First-principles data

According to DD-RSH-CAM, gallium-site barium (Ba_Ga) in zinc-blende gallium antimonide has a distance from the Ba atom to its nearest neighbour, Sb (charge +1) of 3.20 Å, a displacement of the Ba atom from the lattice site (charge +1) of 1.48 Å, a distance from the Ba atom to its nearest neighbour, Sb (charge 0) of 3.20 Å, a displacement of the Ba atom from the lattice site (charge 0) of 1.48 Å, a distance from the Ba atom to its nearest neighbour, Sb (charge -1) of 3.11 Å and a displacement of the Ba atom from the lattice site (charge -1) of 1.38 Å.